Calculated properties

Crystal  Symmetry  Case  Functional  Remark  Result
(110) CdBeO2 surface  I-42d, no. 122  terminated by O over CdBe  r2SCAN  -  change in distance of the outermost O atoms from the slab midplane on relaxation -0.09 angstrom
Mg2HgSe3  Cc, no. 9  -  r2SCAN+rVV10 with HSE06 band edges  -  p-type pinning energy E_pin(p) − E_VBM 0.33 eV; n-type doping limit below the CBM -0.06 eV
(110) Pt6B surface  C2/c, no. 15  terminated by Pt over B, Pt and Pt  r2SCAN  -  workfunction 5.43 eV
BeGeN2  Pna21  interstitial N, in equilibrium with the phases into which the crystal would decompose  r2SCAN with HSE06 band edges  -  defect formation energy at the valence band maximum (q = +3) 3.88 eV; defect formation energy at the valence band maximum (q = +2) 3.73 eV; defect formation energy at the valence band maximum (q = +1) 4.24 eV; defect formation energy at the valence band maximum (q = 0) 6.14 eV; defect formation energy at the valence band maximum (q = -1) 8.85 eV; defect formation energy at the valence band maximum (q = -2) 14.38 eV
(100) La2IrPdAs2O2 surface  P-4m2, no. 115  terminated by LaIrAsO over LaPdAsO and, on the other side, terminated by LaPdAsO over LaIrAsO  r2SCAN  -  mean specific surface energy 0.83 J/m^2; mean tensile surface stress τ (in-plane average) 0.9 N/m
L10 FePt  P4/mmm  dilute Si solute  r2SCAN  it replaces Fe; with a chemical potential of -0.43 eV for the replaced atom  impurity solution energy relative to its pure element -1.26 eV
Ni7ZnAs2  I4/mmm, no. 139  Ni diffusing interstitially, path: the easiest  r2SCAN on a learned potential's paths  -  diffusion energy barrier 0.69 eV
(101) scheelite-type lithium scandium tetrafluoride surface  -  terminated by F over F, Li and F  r2SCAN  -  change in distance of the outermost F atoms from the slab midplane on relaxation -0.97 angstrom